Computed values

formula  case  method  remark  result
Mo(CO)6 precursor or reactant on a fluorinated monoclinic HfO2(-111) surface with 18.3 fluorine atoms per nm²  not dissociated, surface concentration 0.76E14 cm-2  r2SCAN+rVV10  the surface is metastable, as it has a lower form; a bond of the surface opens  adsorption-induced deformation energy of the surface 0.33 eV; adsorbate strain energy (distortion/interaction analysis) 0.08 eV; adsorbate-slab interaction energy, excluding deformation energies -1.11 eV; nonlocal dispersion component of E_ads -0.47 eV
N2O adsorbed on the α-cristobalite SiO2 (101) surface (4.9 single silanols nm⁻²)  not dissociated, surface concentration 0.61E14 cm-2  r2SCAN+rVV10  -  adsorption-induced deformation energy of the surface 0.06 eV; adsorbate strain energy (distortion/interaction analysis) 0.00 eV; adsorbate-slab interaction energy, excluding deformation energies -0.34 eV; nonlocal dispersion component of E_ads -0.13 eV; ΔZPE of adsorption 0.02 eV; highest harmonic wavenumber of the adsorbate 2360 cm⁻¹
Si(OEt)4 adsorbed on bare Si(100), with buckled dimers (p(2×2))  coverage 0.85 per nm², intact  r2SCAN+rVV10  at best metastable, as a reacted form is lower in r2SCAN+rVV10  adsorption-induced deformation energy of the surface 0.28 eV; adsorbate strain energy (distortion/interaction analysis) 0.45 eV; adsorbate-slab interaction energy, excluding deformation energies -2.33 eV; nonlocal dispersion component of E_ads -0.69 eV
SiCl2 on fluorinated α-Al2O3(0001), bridging F density 15.3 × 10¹⁴ cm⁻²  not dissociated, surface concentration 0.73E14 cm-2  r2SCAN+rVV10  -  adsorption-induced deformation energy of the surface 0.00 eV; adsorbate strain energy (distortion/interaction analysis) 0.00 eV; adsorbate-slab interaction energy, excluding deformation energies -0.29 eV; nonlocal dispersion component of E_ads -0.21 eV; ΔZPE of adsorption 0.01 eV; highest harmonic wavenumber of the adsorbate 504 cm⁻¹
CF2 on θ-TaN(0001), clean Ta-terminated slab  not dissociated, surface concentration 1.12E14 cm-2  r2SCAN+rVV10  the surface is metastable, as it has a lower form; at best metastable, as a reacted form is lower in r2SCAN+rVV10  adsorption-induced deformation energy of the surface 0.15 eV; adsorbate strain energy (distortion/interaction analysis) 0.92 eV; adsorbate-slab interaction energy, excluding deformation energies -4.46 eV; nonlocal dispersion component of E_ads -0.25 eV; ΔZPE of adsorption 0.02 eV; highest harmonic wavenumber of the adsorbate 714 cm⁻¹
CF2 over fluorinated rutile TiO2(110) bearing F at 5.2 nm⁻² in terminal and 5.2 nm⁻² in bridging sites  not dissociated, surface concentration 0.87E14 cm-2  r2SCAN+rVV10  the surface is metastable, as it has a lower form; at best metastable, as a reacted form is lower in r2SCAN+rVV10  adsorption-induced deformation energy of the surface 0.81 eV; adsorbate strain energy (distortion/interaction analysis) 0.10 eV; adsorbate-slab interaction energy, excluding deformation energies -1.24 eV; nonlocal dispersion component of E_ads -0.21 eV; ΔZPE of adsorption 0.10 eV; highest harmonic wavenumber of the adsorbate 1336 cm⁻¹
Ru(acac)3 adsorbed on β-Si3N4(0001) with 6.0 F and 6.0 NH per nm²  not dissociated, surface concentration 0.67E14 cm-2  r2SCAN+rVV10  -  adsorption-induced deformation energy of the surface 0.03 eV; adsorbate strain energy (distortion/interaction analysis) 0.08 eV; adsorbate-slab interaction energy, excluding deformation energies -0.81 eV; nonlocal dispersion component of E_ads -0.65 eV